In2BiP [I-42d, tetragonal]
functional: r2SCAN+rVV10
elastic constant (C11): 72.9 GPa
elastic constant (C12): 40.0 GPa
elastic constant (C13): 41.5 GPa
elastic constant (C33): 70.4 GPa
elastic constant (C44): 32.9 GPa
elastic constant (C66): 30.3 GPa